First-principles data

## MoSe2, sheet, +0.75% biaxial strain in its plane
GFN1-xTB (tight binding) results
electron band mass: 0.58 m0

## HfZrSnSe<sub>6</sub> (hafnium zirconium tin selenide) (P3m1)
PBE+D3(BJ) results
ΔE<sub>f</sub>: -1.01 eV atom⁻¹